| Formula | System | Theory | Remark | Result |
|---|---|---|---|---|
| N dangling bond (backed by two Si) near the interface of Si3N4 on the polar faces of GaN | 2.7 Å into amorphous Si3N4 from interface 1 (Ga face, (0001), of GaN) | DFT-r2SCAN | one site in one model; the glass itself may hold the carrier; the carrier is trapped on other atoms nearby; the same calculation in HSE06 missed its lab check | trap energy E_T − E_V for the 0/-1 transition, with respect to the GaN valence band 0.75 eV |
| C on Ga's site with added H near the interface of Al2O3 on GaN(0001) | Al2O3/GaN interface 1, gallium-polar (0001) orientation of the GaN, 3.3 Å into the GaN | HISS | one site in one model; the passivant doesn't stay bonded at the defect; the same calculation in HSE06 missed its lab check | trap energy E_T − E_V for the +2/0 transition, with respect to the GaN valence band 2.66 eV |
| nitrogen vacancy with an added hydrogen atom near the interface of Al2SiO5 deposited on GaN(0001) | Al2SiO5/GaN interface 1, gallium-polar (0001) orientation of the GaN, 1.5 Å into the GaN | HISS | one site in one model; one charge is only metastable; includes a wider rearrangement of the stack; its depth differs with its charge; the same calculation in HSE06 missed its lab check | trap energy E_T − E_V for the -1/-2 transition, with respect to the GaN valence band 4.25 eV |
| Ga vacancy with added H near the interface of SiO2 on the polar faces of GaN | 3.3 Å deep in GaN, interface 1, Ga-face (0001) GaN/SiO2 | HISS | one site in one model; a metastable level in HSE06; the defect moves or rebonds away from this site; an unsure charge correction; the same calculation in HSE06 missed its lab check | trap energy E_T − E_V for the +4/+3 transition, with respect to the GaN valence band 0.78 eV |
| V_Ga near the HfO2/GaN(0001) interface | 3.5 Å into GaN from interface 1, Ga-face GaN (0001) / HfO2, 4-fold N coordination | DFT-HSE06 | one site in one model; a metastable level; the defect moves or rebonds away from this site; includes a wider rearrangement of the stack; this method missed its lab check | trap energy E_T − E_V for the +2/+1 transition, with respect to the GaN valence band 2.36 eV; (+2/+1) charge transition level below the CBM of GaN 0.85 eV; (+2/+1) charge transition level above the a-HfO2 VBM 3.45 eV; separation between the amorphous HfO2 conduction-band edge and the +2/+1 trap level, E_C − E_t 2.11 eV; trap energy E_T − E_V for the +2/-1 transition, with respect to the GaN valence band 1.72 eV |